compound  system  method  remark  classical thermal barrier for electron capture from the 1D configuration-coordinate model, starting charge state -1 [eV]  ΔEb for e⁻ capture (Marcus), initial charge state -1 [eV]
monoclinic hafnium oxide  (V_O–Zr_Hf) defect complex, on the O site with 4 Hf neighbours at a mean 2.20 Å, net spin 1 μB at charge -1 and 0 μB at charge -2  hybrid DFT (HSE06)  the spin is unsure; such barriers missed their lab check, and real ones can be far lower  0.11  0.11